Calculated properties

formula	space group	theory	calculated smallest direct band-gap energy Eg,dir [eV]	calculated band gap in the presence of spin-orbit coupling [eV]	calculated minimum direct band gap with spin-orbit coupling [eV]
Sc11Sb3O24	P1	HSE06	4.72	4.72	4.72